First-principles data

crystal; space group; case; method; result
GeAsSe; Pnna, #52; interstitial gold; r2SCAN+rVV10; "distance between Au and its nearest neighbor As in the +1 charge state 2.47 Å; distance between Au and its nearest neighbor Se in the -1 charge state 2.42 Å"
cubic BAs; F-43m; Au on B's site; HSE06 hybrid DFT; "distance between Au and its nearest neighbor As in the +1 charge state 2.33 Å; displacement of Au from the lattice site in charge state +1 0.15 Å; distance between Au and its nearest neighbor As in the 0 charge state 2.33 Å; displacement of Au from the lattice site in charge state 0 0.11 Å; distance between Au and its nearest neighbor As in the -2 charge state 2.30 Å; displacement of Au from the lattice site in charge state -2 0.08 Å"
ordered In₀.₂₅Al₀.₇₅As; P4̄3m, #215; substitutional gold on the aluminum site, atomically ordered alloy; HSE06 hybrid DFT; "distance between Au and its nearest neighbor As in the +1 charge state 2.51 Å; displacement of Au from the lattice site in charge state +1 0.08 Å; distance between Au and its nearest neighbor As in the 0 charge state 2.52 Å; displacement of Au from the lattice site in charge state 0 0.00 Å; distance between Au and its nearest neighbor As in the -1 charge state 2.53 Å; displacement of Au from the lattice site in charge state -1 0.01 Å"